First-principles data

* bare Mo(110), ordered monolayer of the alkyne C12H5F17 (R-C≡CH → RCC* + ½ H2, R = 1H,1H,2H,2H-perfluorodecyl), 2.86 molecules per nm², 1 per cell: rev-vdW-DF2 (remark: this kind of calculation missed its lab check; such tilts were far too large) tilt of the tails from the surface normal 47 degrees
* bare (100) surface of TiN, ordered monolayer of the thiol C12H10S (R-SH → RS* + ½ H2, R = biphenyl-4-yl), 3.74 molecules per nm², 1 per cell: rev-vdW-DF2 (remark: this kind of calculation missed its lab check; such tilts were far too large) tilt of the tails from the surface normal 40 degrees
* bare monoclinic HfO2(-111), ordered monolayer of the thiol C11H24OS (R-SH → RS* + H*, R = 11-hydroxyundecyl, H* on a surface anion), 2.29 molecules per nm², 1 per cell: rev-vdW-DF2 (remark: this kind of calculation missed its lab check; such tilts were far too large) tilt of the tails from the surface normal 67 degrees
* clean copper (111) surface, ordered monolayer of the thiol C12H26S (R-SH → RS* + ½ H2, R = dodecyl), 3.64 molecules per nm², 1 per cell: rev-vdW-DF2 (remark: this kind of calculation missed its lab check; without the metal adatoms that real thiolates bind; such tilts were far too large) tilt of the tails from the surface normal 53 degrees
* bare m-WO₃(001) surface, ordered monolayer of the phosphonic acid C4H11O3P (R-PO(OH)2 → RPO3H* + H*, R = butyl, H* on a surface anion), 1.84 molecules per nm², 1 per cell: rev-vdW-DF2 (remark: this kind of calculation missed its lab check; such tilts were far too large; protons moved, so the layer isn't quite the equation's product) tilt of the tails from the surface normal 97 degrees
* clean ruthenium (0001) surface, ordered monolayer of the alcohol C8H18O (R-OH → RO* + ½ H2, R = octyl), 5.29 molecules per nm², 1 per cell: rev-vdW-DF2 (remark: this kind of calculation missed its lab check; such tilts were far too large) tilt of the tails from the surface normal 26 degrees
* pristine α-Al₂O₃(0001), ordered monolayer of the alcohol C8H18O (R-OH → RO* + H*, R = octyl, H* on a surface anion), 5.11 molecules per nm², 1 per cell: rev-vdW-DF2 (remark: this kind of calculation missed its lab check; such tilts were far too large) tilt of the tails from the surface normal 20 degrees
* bare monoclinic ZrO2(-111), ordered monolayer of the thiol C6H6S (R-SH → RS* + H*, R = phenyl, H* on a surface anion), 2.25 molecules per nm², 1 per cell: rev-vdW-DF2 (remark: this kind of calculation missed its lab check; such tilts were far too large) tilt of the tails from the surface normal 57 degrees
* clean tungsten (110) surface, ordered monolayer of the alkyne C12H5F17 (R-C≡CH → RCC* + ½ H2, R = 1H,1H,2H,2H-perfluorodecyl), 2.83 molecules per nm², 1 per cell: rev-vdW-DF2 (remark: this kind of calculation missed its lab check; such tilts were far too large) tilt of the tails from the surface normal 47 degrees
* bare (111) surface of Cu₂O, ordered monolayer of the alcohol C18H38O (R-OH → RO* + H*, R = octadecyl, H* on a surface anion), 3.23 molecules per nm², 1 per cell: rev-vdW-DF2 (remark: this kind of calculation missed its lab check; such tilts were far too large; a non-stoichiometric surface may be more stable; protons moved, so the layer isn't quite the equation's product; includes a rearrangement of the surface) tilt of the tails from the surface normal 53 degrees
* clean cobalt (0001) surface, ordered monolayer of the sulfonic acid C18H38O3S (R-SO3H → RSO3* + ½ H2, R = octadecyl), 3.17 molecules per nm², 1 per cell: rev-vdW-DF2 (remark: this kind of calculation missed its lab check; such tilts were far too large) tilt of the tails from the surface normal 55 degrees
* clean anatase TiO₂(101) surface, ordered monolayer of the amine C4H11N (R-NH2 → RNH2*, R = butyl), 2.58 molecules per nm², 1 per cell: rev-vdW-DF2 (remark: this kind of calculation missed its lab check; such tilts were far too large) tilt of the tails from the surface normal 73 degrees
* clean rhodium (111) surface, ordered monolayer of the thiol C18H38S (R-SH → RS* + ½ H2, R = octadecyl), 5.36 molecules per nm², 1 per cell: rev-vdW-DF2 (remark: this kind of calculation missed its lab check; such tilts were far too large) tilt of the tails from the surface normal 1 degrees
* clean gold (111) surface, ordered monolayer of the carboxylic acid C9H18O2 (R-COOH → RCOO* + ½ H2, R = octyl), 4.58 molecules per nm², 1 per cell: rev-vdW-DF2 (remark: this kind of calculation missed its lab check; such tilts were far too large; without the herringbone reconstruction) tilt of the tails from the surface normal 37 degrees